First-principles data

Calculations on Ga2AlAs2Sb in No. 156 with PET-MAD-S 1.6 (machine-learned potential) yield an E_f of -0.40 eV atom⁻¹.
Calculations on Hg3SSeBr2 in No. 5 with r²SCAN (remark: doubtful: it includes the strain energy of another functional's geometry) yield an E_f of -0.52 eV atom⁻¹.